Computed values

Task: estimate the r2SCAN+rVV10 result for ThCr2Si2-type SrPd2Sb2 [I4/mmm].
Answer: V/N 23 Å^3/atom

Q: What does r²SCAN give for Sr2PbO3 [C2]?
A: The V/N is 18 Å^3/atom.